DFT results

compound & symmetry & functional & Λ at κ_cum/κ_L = 0.5 (r2SCAN phonon BTE, 300 K) [nm] & Γ_4ph/Γ_total of heat-carrying phonons at 300 K (r2SCAN, BTE) [%] \\
\hline
tetragonal Pd1 Te1 & P42/mmc, No. 131 & r2SCAN & 45.9 & 11.1 \\